compound; symmetry; functional; electron drift velocity under an applied field of 20 kV/cm [10⁷ cm/s]
cristobalite-like germanium diselenide; I-42d; ensemble Monte Carlo (on r²SCAN's valleys corrected by HSE06); 0.106